Calculated properties

AlTi3C [No. 221], vanadium incorporated on the titanium sublattice, 1 in 24 / HISS / density of states within about 0.4 eV of the Fermi energy 0.456 states/eV per atom
manganese monosulfide [No. 36], nitrogen incorporated on the sulfur sublattice, 1 in 16 / optPBE-vdW (remark: doubtful: it includes the strain energy of another functional's geometry) / substitution energy E_sub 3.48 eV
PdZrSb(001) surface [No. 62], 15.8 Å film / HSE06 (remark: doubtful: it includes the strain energy of another functional's geometry) / surface energy σ 1.63 J/m^2
Ge3Te4 [No. 166], cobalt incorporated on the germanium sublattice (site 1 of 2), 1 in 12 / r2SCAN+rVV10 / a 4.003 Å / cell length c 40.92 Å / average bond length at the dopant site (6 nearest neighbors) 2.607 Å